First-principles data

When Nb3CoBi (P21/m) is calculated with PET-OMat-S (machine-learned potential), the mean atomic volume is 18.9 Å3/atom. When an iodine-for-selenium substitution (site 2 of 3) in ordered WS0.5Se1.5 (Imm2) (dopant: I, 16.7%) is calculated with r2SCAN+D3(BJ), the unit cell dimension a is 3.295 Å, the cell length b is 26.89 Å, the c-axis lattice parameter is 5.638 Å, the doped-site bond distance d_avg, averaged over the 3 nearest neighbours is 2.833 Å and the ΔV/V (per-atom volumes) is 4.517 %. When a rhodium-for-zinc substitution in zinc blende ZnTe (sublattice concentration 1/16) is calculated with rMS-RPBEl (remark: doubtful: it includes the strain energy of another functional's geometry), the energy of substitution is 1.85 eV. We ran DFT-r2SCAN on a neutral vacancy on the niobium sublattice (site 2 of 2) in ZrNb2N3 (R32) (supercell of 48 atoms) and found that its mean outward displacement of first-shell atoms from the defect site is 0.077 Å and its maximum host-atom displacement is 0.080 Å. We ran DFT-PBEsol on a neutral Fe-on-Co antisite (next to 4 Fe, 5 Ni and 3 Pt) in Fe3Co2Pt3Ni4 (Pm) (24-atom cell, from the pure elements) and found that its ΔEf is 0.01 eV. When CsO3(100) (P21/c) (t_film = 11.6 Å) is calculated with DFT-HSE06 (remark: doubtful: it includes the strain energy of another functional's geometry), the surface energy is 0.02 J m⁻². We ran DFT-HSE06 on a hafnium-for-scandium substitution in Sc4Zr (C2/m) (sublattice concentration 1/24) (remark: doubtful: it includes the strain energy of another functional's geometry) and found that its energy of substitution is 0.03 eV. We ran DFT-HSE06 on Zn substituting for Cd in CdHg3Se4 (I-42m) (1 in 4) (remark: doubtful: it includes the strain energy of another functional's geometry) and found that its energy of substitution is -0.15 eV.